rhenium (Re) (P6<sub>3</sub>/mmc, No. 194), free-standing (10-11) slab, 0.42 nm thick,, 4 atomic planes, both surfaces ending in Re 0.35 Å above the adjacent plane as cut by r2SCAN -> relaxed interlayer spacing (layers 1 and 2 from the top) 0.273 Å, relaxed interlayer spacing (layers 2 and 3 from the top) 1.627 Å, relaxed interlayer spacing (layers 3 and 4 from the top) 0.273 Å